Simulation summary

- Ti2PtS3Se3 (space group P3m1): PET-OMat-S (machine-learned potential) (remark: doubtful: it includes the strain energy of another functional's geometry) formation energy -0.9 eV/atom
- CuNiMg2 (space group Fm-3m): HSE06 (remark: doubtful: it includes the strain energy of another functional's geometry) formation energy -0.1 eV/atom
- CuY2Ge (space group Amm2): r2SCAN+rVV10 formation energy -0.7 eV/atom
- Y2HfO3 (space group I4/mmm): PBEsol formation energy -2.6 eV/atom